Calculated properties

formula & space group & system & theory & longest Hf–X distance (X = first-shell neighbor) [Å] & (001) out-of-plane strain [%] \\
\hline
monoclinic HfO2 & P21/c & +1% biaxial strain in the (001) plane & PBE & 2.274 & -0.867 \\